First-principles data

Crystal & Symmetry & Case & Theory & Remark & Result \\
\hline
Ga3PAsSb & Imm2 & (1 0 0) face, 4.0 Å thick & DFT (LDA) & - & ionization energy 4.9 eV \\
VOCl & Pmmn & Se_{Cl}, 25% Se-doped, under +1.5% (001) epitaxial strain & vdW-DF-C09 & - & net spin moment of the cell 7 μB; largest spin moment on one atom 1.795 μB \\
GeSb2Te4 & R3m & sheet, 2 layers & DFT (LDA) & doubtful & work function 4.4 eV \\
TiPtSTe3 & Pm & ultrathin sheet, layer number N = 1 & PET-MAD-S 1.6 (machine-learned potential) & doubtful: it includes the strain energy of another functional's geometry & formation energy -0.7 eV per atom \\